Simulation summary

AM05 predicts that Pb on the Mo site (next to 9 Mo, 2 Ta and 3 Ti) in Ti3TaMo8 intermetallic in Immm (1 out of 24) (remark: doubtful: it includes the strain energy of another functional's geometry) has a substitution energy E_sub of 2.28 eV.
hybrid DFT (HSE06) gives Si on the As site (site 1 of 4) in ordered Ga0.875Al0.125As in Cmm2 (1 out of 16) a computed maximum gap around the Fermi energy of 1.435 eV and a computed energy gap between occupied and unoccupied states of 0.000 eV.
DFT (LDA) predicts that Zn on the Cu site (next to 8 Cu and 4 Rh) in Rh2Cu5 intermetallic in P-1 (1 out of 20) (remark: doubtful: it includes the strain energy of another functional's geometry) has a substitution energy E_sub of -0.77 eV.
HISS gives Au substituting for Rh in RhCo3 in Pm-3m (1 in 8) (remark: doubtful) a net spin magnetization integrated over the cell of 53.76 μ_B.
MACE-MPA-0 (machine-learned potential) predicts that Ge substituting for Al in Y3AlN in Pm-3m (1 in 7) has a substitution energy E_sub of -0.36 eV.
DFT (r2SCAN) gives Hf on the Sc site (5-fold site) in ordered ScVGe0.5Si0.5 in P4mm (12.5% Hf-doped) a density of electronic states g(E) within roughly 0.4 eV on either side of the Fermi level of 0.626 states/eV per atom, a spin polarization near the Fermi level of -0.78 %, a net spin magnetization integrated over the cell of 4.661 μ_B and a highest spin magnetic moment among all atomic sites of 0.295 μ_B.
DFT-PBEsol predicts that a La2Sc4Ge3O2(101) slab in I4/mmm (film thickness 8.4 Å) has a surface energy σ of 1.26 J/m².
AM05 predicts that a CdInPS(11-20) slab in R3m (film thickness 4.1 Å) has a surface energy σ of 0.41 J/m².
HISS gives Bi on the S site in V2CS2 in R-3m (1 out of 14) a density of electronic states g(E) within roughly 0.4 eV on either side of the Fermi level of 0.258 states/eV per atom.
DFT (LDA) gives a neutral Ge self-interstitial in scandium monogermanide in Pnma (simulation box of 32 atoms) a density of electronic states g(E) within roughly 0.4 eV on either side of the Fermi level of 0.524 states/eV per atom.
DFT (r2SCAN) predicts that a pyrite platinum pernitride(001) slab (film thickness 4.8 Å) has a mean nearest-neighbour (NN) spacing of 1.511 Å and a minimum interatomic distance of 1.257 Å.
DFT (r2SCAN) predicts that Ag3Au5Sn8 intermetallic in C2/m has a mean separation ⟨d⟩ between gold and its 8 closest neighbors of 2.857 Å and a mean separation ⟨d⟩ between silver and its 8 closest neighbors of 2.865 Å.